DFT results

* rock-salt TaC (Fm-3m), +1% biaxial strain in the (001) plane: DFT (PBEsol) density 14.39 g/cm³, mean distance to the nearest neighbour 2.214 Å, shortest distance from Ta to its first shell of neighbours 2.214 Å, longest distance from Ta to its first shell of neighbours 2.242 Å, strain normal to the (001) plane -0.253 %; vs expt.: unstrained TaC (fcc, Fm-3m): density 14.48 g/cm³
* TaAgCo2 (P4/mmm, no. 123): DFT (PBEsol) density 12.89 g/cm³, mean distance to the nearest neighbour 2.591 Å, lattice constant a 3.956 Å, lattice constant c 3.347 Å, mean distance from the Ag site to its 12 nearest neighbours 2.660 Å
* TiAl (P4/nmm, no. 129), 4/4 superlattice: DFT (PBEsol) density 3.802 g/cm³, mean distance to the nearest neighbour 2.815 Å, lattice constant a 2.815 Å, lattice constant c 16.51 Å, mean distance from Al to its 12 nearest neighbours 2.849 Å, mean distance from Ti to its 12 nearest neighbours 2.849 Å; vs expt.: TiAl (P4/mmm): density 3.8 g/cm³ (given as specific gravity)
* SnS (P4_2/mmc, no. 131): r2SCAN meta-GGA density 4.753 g/cm³, mean distance to the nearest neighbour 2.684 Å, lattice constant a 3.663 Å, lattice constant c 7.850 Å, mean distance from the Sn site to its 4 nearest neighbours 2.684 Å; vs expt.: SnS (orthorhombic, Pnma): density 5.22 g/cm³ (298 K)
* TaC2 (P6/mmm): r2SCAN meta-GGA density 12.42 g/cm³, mean distance to the nearest neighbour 2.047 Å, lattice constant a 3.237 Å, lattice constant c 3.020 Å, mean distance from the C site to its 3 nearest neighbours 1.869 Å
* RbLiO (P4/nmm, no. 129): DFT (PBEsol) (remark: doubtful) density 3.705 g/cm³, lattice constant c 7.861 Å
* TaMo (Cmmm): DFT (PBEsol) density 14.06 g/cm³, mean distance to the nearest neighbour 2.735 Å, lattice constant a 3.197 Å, lattice constant b 4.609 Å, lattice constant c 4.439 Å, mean distance from the Ta site to its 8 nearest neighbours 2.770 Å
* ordered PbTe0.75Se0.25 (Pm-3m, no. 221): DFT (PBEsol) density 8.313 g/cm³, mean distance to the nearest neighbour 3.182 Å, lattice constant a 6.364 Å, mean distance from Se to its 6 nearest neighbours 3.182 Å, mean distance from Te to its 6 nearest neighbours 3.182 Å
* InB3P4 (P-43m, no. 215): DFT (PBEsol) density 3.855 g/cm³, mean distance to the nearest neighbour 2.088 Å, lattice constant a 4.888 Å, mean distance from In to its 4 nearest neighbours 2.344 Å, mean distance from B to its 4 nearest neighbours 2.052 Å
* Zr2TaC2N (P-3m1, no. 164): DFT (PBEsol) density 9.414 g/cm³, mean distance to the nearest neighbour 2.266 Å, lattice constant a 3.223 Å, lattice constant c 7.870 Å, mean distance from the Zr site to its 6 nearest neighbours 2.294 Å
* B3Sb2As (Imm2, no. 44): DFT (PBEsol) density 5.915 g/cm³, mean distance to the nearest neighbour 2.136 Å, mean distance from As to its 4 nearest neighbours 2.099 Å, mean distance from Sb to its 4 nearest neighbours 2.256 Å
* PtCu2Al (Fm-3m, no. 225): r2SCAN meta-GGA density 11.07 g/cm³, mean distance to the nearest neighbour 2.572 Å, lattice constant a 5.939 Å, mean distance from the Pt site to its 8 nearest neighbours 2.572 Å
* CSi2 (I-4m2): DFT (PBEsol) density 2.925 g/cm³, mean distance to the nearest neighbour 1.983 Å, lattice constant a 3.239 Å, lattice constant c 14.76 Å, mean distance from the C site to its 4 nearest neighbours 1.925 Å
* AgRh (P4/mmm): DFT (PBEsol) density 11.62 g/cm³, mean distance to the nearest neighbour 2.686 Å, mean distance from Rh to its 12 nearest neighbours 2.776 Å, mean distance from Ag to its 12 nearest neighbours 2.776 Å
* HfTiGe (R3m): DFT (PBEsol) density 8.602 g/cm³, mean distance to the nearest neighbour 2.532 Å, lattice constant a 3.646 Å, lattice constant c 15.04 Å, mean distance from the Ge site to its 6 nearest neighbours 2.560 Å
* ScAlRh2 (P4/mmm, no. 123): DFT (PBEsol) density 7.913 g/cm³, mean distance to the nearest neighbour 2.666 Å, mean distance from Rh to its 12 nearest neighbours 2.787 Å, mean distance from Al to its 12 nearest neighbours 2.787 Å